LDA predicts that the (100) surface of InGa2Al3Sb6 (C2) (13.3 Å film) has an ionization energy of 4.86 eV.
HSE06@PBE gives the (1 0 0) face of orthorhombic ZnCl2 (9.6 Å film) a computed band gap of 4.76 eV.
SevenNet-l3i5 (machine-learned potential) predicts that a neutral Sc vacancy (site 1 of 2) in Sc3AlN4 (C2/m) (32-atom cell, from the pure elements) has a defect formation energy of 7.89 eV.
GGA-PBEsol gives the (11-20) face of TiZrN2 (P-6m2, hexagonal) (6.1 Å film) a mean distance to the nearest neighbour of 2.034 Å, a distance between the film's outermost nuclei of 4.690 Å and a shortest distance between two atoms of 1.960 Å.
PBE+D3(BJ) gives a free-standing 2D crystal of MoPBr (P63mc, hexagonal) (1 layer) (remark: doubtful) an electron affinity of 3.14 eV.
revTPSS gives the (11-20) surface of Ga5P3As2 (R3m) (3.9 Å film) (remark: doubtful: it includes the strain energy of another functional's geometry) a surface energy of 0.53 J/m2.
MACE-MPA-0+D3(BJ) (machine-learned potential) gives a free-standing 2D crystal of Bi2Te3 (R-3m, rhombohedral) (3 layers) a cleavage energy of 0.48 J/m2.
r²SCAN gives NiSi2 (Fm-3m, cubic) an energy of formation of -0.35 eV/atom. In experiments on NiSi2 (Fm-3m), the formation enthalpy is -86.5 kJ/mol (298 K).